DFT results

r²SCAN+rVV10 predicts that the reaction O-H* + MoF6 → O-MoF5* + HF at a full inhibitor layer of bis(dimethylamino)dimethylsilane (bound by SiMe2(NMe2)2 + H* → SiC4H12N* + C2H7N; 1.8 per nm²) on amorphous Al2O3 with 7.2 OH per nm² (1.11 nm² cell) (remark: not checked against measurements; one patch of a glass that a learned potential made; the slab has a lower form; the top may be a constrained point on the way into the layer) has a shift of the transition-state energy by the inhibitor, inhibited less uninhibited surface, each at its best site of 0.52 eV.
rev-vdW-DF2//r²SCAN+rVV10 gives the reaction Ru(tmm)(CO)3 → Ru(tmm)(CO)2* + CO (Ru(tmm)(CO)3 = tricarbonyl(trimethylenemethane)ruthenium) at a full inhibitor layer of 3-hexyne (bound by hexyne + H* → C6H11*; 2.7 per nm²) on a-MoO<sub>3</sub> with 4.1 OH/nm² (Mo native oxide model) (slab cell with a surface area of 1.46 nm²) (remark: not checked against measurements; an unconfirmed saddle; one patch of a glass that a learned potential made) a shift of the transition-state energy by the inhibitor, inhibited less uninhibited surface, each at its best site of 0.69 eV.